a free-standing (001) film of 6 cation layers cut from α-PbO2-type (Pbcn) TiO2, indexed on a 4.5 × 5.5 × 4.9 Å cell, bare
functional: r2SCAN+rVV10
remark: not checked against measurements
average bond length d_avg of surface O coordinated to 2 metal atoms: 1.84 Å
mean net Bader charge of surface O coordinated to 2 metal atoms: -1.09 e
average bond length d_avg of surface O coordinated to 3 metal atoms: 2.02 Å
mean net Bader charge of surface O coordinated to 3 metal atoms: -1.22 e

a free-standing (001) film of 6 cation layers cut from polar orthorhombic (Pca21) Hf0.5Zr0.5O2, polar axis c, Hf and Zr in alternate planes, at +1.5% biaxial strain, bare, faces named by its polarization as cut
functional: r2SCAN+rVV10
remark: not checked against measurements; the film left that phase as it relaxed, and what it became depends on the search
mean d(M–O_2c) at the P⁻ surface: 1.97 Å
mean Bader charge on O atoms coordinated to 2 cations on the negatively poled surface: -1.21 e
mean d(M–O_4c) at the P⁻ surface: 2.24 Å
mean Bader charge on O atoms coordinated to 4 cations on the negatively poled surface: -1.38 e

slab model of the orthorhombic Pca21 HfO2 (011) surface (free-standing, 8 cation layers), Ps along c, 1 × (OH⁻ on the + face, H⁺ on the − face) adsorbed per cell of area 37 Å²
functional: r2SCAN+rVV10
remark: not checked against measurements
mean cation–O bond length for 2-coordinate O on the positively polarized surface: 1.98 Å
⟨q_Bader⟩ of O_2c at the positive polar surface: -1.26 e
mean cation–O bond length for 3-coordinate O on the positively polarized surface: 2.09 Å
⟨q_Bader⟩ of O_3c at the positive polar surface: -1.29 e
⟨d(M–OH)⟩ for OH bound to 1 cation on the P+ face: 1.93 Å
average Bader charge of OH coordinated to 1 cation on the positively polarized surface: -0.63 e

vacuum-separated ZrO2 (100) slab containing 5 cation planes and constructed from the antipolar orthorhombic structure (space group Pbca), indexing cell: 10.1 × 5.3 × 5.1 Å, adsorbates: none
functional: r2SCAN+rVV10
remark: not checked against measurements; it may have no barrier to the lower form; only metastable
⟨dM–O⟩ for μ_2-O at the lower-E_vac surface: 2.05 Å
Bader charge averaged over O sites bound to 2 cations on the face of lower vacuum level: -1.27 e
⟨dM–O⟩ for μ_3-O at the lower-E_vac surface: 2.09 Å
Bader charge averaged over O sites bound to 3 cations on the face of lower vacuum level: -1.31 e
⟨dM–O⟩ for μ_4-O at the lower-E_vac surface: 2.26 Å
Bader charge averaged over O sites bound to 4 cations on the face of lower vacuum level: -1.37 e

isolated Al2O3(001) slab of 5 cation layers built from the θ phase (C2/m), indexing cell: 11.8 × 2.9 × 5.6 Å, adsorbates: none
functional: r2SCAN+rVV10
remark: not checked against measurements
avg. O bond length (O CN = 2, higher-E_vac side): 1.71 Å
mean Bader charge on O atoms coordinated to 2 cations on the higher-vacuum-level face: -1.61 e
avg. O bond length (O CN = 3, higher-E_vac side): 1.79 Å
mean Bader charge on O atoms coordinated to 3 cations on the higher-vacuum-level face: -1.68 e